Computed values

CaCr2In4 (I4/mmm, #139)
functional: GGA-PBEsol
remark: not the ground state
net magnetic moment μ: 0.9 μ_B/atom

CrN6TiZr4 (C2/m, #12)
functional: WC
net magnetic moment μ: 0.1 μ_B/atom